## InGaZnO4 (amorphous, quench rate = 270 K/ps), O atom (bonded to 1 Ga and 2 Zn; 3.32 Å from the defect) at an O vacancy holding one H (charge +1; as H on metal; the missing O was bonded to 2 In and 2 Zn; nearest metals In at 1.9 Å, In at 2.4 Å, Zn at 2.8 Å, Zn at 2.8 Å and Zn at 3.0 Å)
r²SCAN results
remark: such values missed their lab check; a learned potential made the glass
nuclear quadrupole coupling constant C_Q of ¹⁷O: 4.05 MHz
quadrupolar asymmetry parameter ηQ: 0.76